Calculated properties

[r2SCAN] Fe₇Ni₈Ge₈ (F4̄3m): net spin moment = 1.04 Bohr magnetons per atom
[HSE06+D3] HgZn2S3 (Cmc21): net spin moment = 0.00 Bohr magnetons per atom
[HSE06] NiTiTeO₆ (P312): net spin moment = 0.00 Bohr magnetons per atom
[r2SCAN] LiNb3O8 (P21/c): net spin moment = 0.00 Bohr magnetons per atom
[r2SCAN+rVV10] AgS₂ (C2/m): net spin moment = 0.00 Bohr magnetons per atom
[r2SCAN+rVV10] W₂TeS₃ (P6₃/mmc): net spin moment = 0.00 Bohr magnetons per atom
[r2SCAN+rVV10] chalcopyrite-type LiPN₂: net spin moment = 0.00 Bohr magnetons per atom
[r2SCAN] Ti₁₁Hg₂Pb₂B₁₆ (P6̄m2): net spin moment = 0.00 Bohr magnetons per atom
[HSE06+D3] calcium monotelluride (P6₃/mmc): net spin moment = 0.00 Bohr magnetons per atom
[r2SCAN] Pt2CuB (P63/mmc): net spin moment = 0.00 Bohr magnetons per atom
[r2SCAN+rVV10] chromium monoarsenide (P6₃/mmc): net spin moment = 0.00 Bohr magnetons per atom [observed: CrAs (zincblende, F-43m): saturation moment per atom = 1.5 μB (film, 300 K, epitaxial on GaAs(001), field in plane, SQUID magnetometry)]
[r2SCAN] ScZr₂₉In₅CBi₁₈ (P312): net spin moment = 0.00 Bohr magnetons per atom
[r2SCAN] Mg(NH2)F (Pmm2): net spin moment = 0.00 Bohr magnetons per atom
[HSE06+D3] AgMn₁₆O₄₈Cl₁₅ (Pm): net spin moment = 0.00 Bohr magnetons per atom
[PBEsol] CsLaIr₄Ge₂Si₂ (P4/mmm): net spin moment = 0.00 Bohr magnetons per atom
[r2SCANh] chalcopyrite magnesium silicon arsenide: net spin moment = 0.00 Bohr magnetons per atom
[r2SCAN] Ca₃SnO₃Te (Pmn2₁): net spin moment = 0.00 Bohr magnetons per atom
[r2SCAN] TbB₂C₂ (P4/mbm) (remark: 4f moments left out): net spin moment = 0.00 Bohr magnetons per atom
[r2SCAN] TaIr₅Zn₂ (I4/mmm): net spin moment = 0.00 Bohr magnetons per atom
[r2SCAN] LiNbN₂ (Pnma): net spin moment = 0.00 Bohr magnetons per atom
[r2SCAN] Pb₃HfO₈ (P2): net spin moment = 0.00 Bohr magnetons per atom
[HSE06] Ba3Ag2O5 (Pbca): net spin moment = 0.00 Bohr magnetons per atom
[r2SCAN] Li2Ti4O9 (P-3c1): net spin moment = 0.00 Bohr magnetons per atom
[r2SCAN] Ca5Pd2Ge (I4/mcm) (remark: the magnetic order is undecided): net spin moment = 0.07 Bohr magnetons per atom
[r2SCAN] Sc₃Rh₄Al (R3̄m): net spin moment = 0.00 Bohr magnetons per atom
[r2SCAN] Zr3Os2Hg2 (R3): net spin moment = 0.00 Bohr magnetons per atom
[r2SCAN+rVV10] Bi₉Sn₈Te₉ (C2/m): net spin moment = 0.00 Bohr magnetons per atom
[r2SCAN+rVV10] BaCdZnAs2 (Cmme): net spin moment = 0.00 Bohr magnetons per atom
[r2SCAN+rVV10] Ta14Te7Se19 (R3): net spin moment = 0.00 Bohr magnetons per atom
[r2SCAN] PtGe2 (Pnnm): net spin moment = 0.00 Bohr magnetons per atom
[r2SCAN+rVV10] Ba7Hf8S23 (Pc): net spin moment = 0.00 Bohr magnetons per atom
[r2SCAN+rVV10] NaLi₂SF (P6₃/mmc): net spin moment = 0.00 Bohr magnetons per atom